{"formula": "Ba2SrS3", "sg": "P-3m1", "case": "Y-on-Ba substitution, 1 out of 18", "xc": "optB88-vdW", "remark": "doubtful", "substitution energy [eV]": 0.8}
{"formula": "KCd4As3", "sg": "R-3m", "case": "Se substituting for As (8-fold site), 1 in 12", "xc": "r²SCAN", "substitution energy [eV]": -0.3}
{"formula": "Ga5AlP4As2", "sg": "Pm", "case": "N-on-P substitution (site 1 of 4), 1 out of 8", "xc": "WC", "remark": "doubtful: it includes the strain energy of another functional's geometry", "substitution energy [eV]": 1.2}
{"formula": "K2Al2O3F2", "sg": "C2/m", "case": "S substituting for O (4-fold site), 1 in 12", "xc": "r²SCAN", "substitution energy [eV]": 3.2}
{"formula": "Ir4Rh", "sg": "C2/m", "case": "Pd substituting for Rh, 1 in 6", "xc": "MACE-MPA-0 (machine-learned potential)", "substitution energy [eV]": 0.5}
{"formula": "HfTi2Te6", "case": "Bi substituting for Ti in a sheet, 1 in 8", "xc": "GGA-PBEsol", "remark": "doubtful: it includes the strain energy of another functional's geometry", "substitution energy [eV]": 2.1}
{"formula": "ZnIn2SiO6", "sg": "R-3", "case": "Sn-on-Si substitution, 1 out of 4", "xc": "r²SCAN", "remark": "doubtful", "substitution energy [eV]": 3.7}
{"formula": "Zr2TiGeO8", "sg": "I-4", "case": "Al-on-Ge substitution, 1 out of 4", "xc": "LDA", "remark": "doubtful: it includes the strain energy of another functional's geometry", "substitution energy [eV]": -1.3}
{"formula": "NbCo2Al3", "sg": "P4/mmm", "case": "Zn substituting for Al (8-fold site), 1 in 12", "xc": "PET-OMAD-S (machine-learned potential)", "substitution energy [eV]": 1.0}
{"formula": "MgAu8Al2", "sg": "P-1", "case": "Hg-on-Al substitution, 1 out of 6", "xc": "PET-MAD-S 1.6 (machine-learned potential)", "substitution energy [eV]": 1.3}
{"formula": "KIrS2", "sg": "R3m", "case": "As substituting for S (site 1 of 2), 1 in 14", "xc": "GGA-PBEsol", "substitution energy [eV]": 1.5}
{"formula": "Ga5Al3Te3Se5", "sg": "P3m1", "case": "P-on-Se substitution (site 5 of 5), 1 out of 15", "xc": "MS0", "remark": "doubtful: it includes the strain energy of another functional's geometry", "substitution energy [eV]": 1.6}